Formula, Symmetry, System, Theory, Result, experiment
hexagonal TaSi2, -, -, PBEsol, formation energy from the elements -0.6 eV atom⁻¹, formation enthalpy -115.9 kJ/mol (298 K)
Al2In2N3P, Pmm2, +0.75% (001) biaxial strain, PET-OMAD-S (machine-learned potential), volume per atom 15 Å^3/atom, -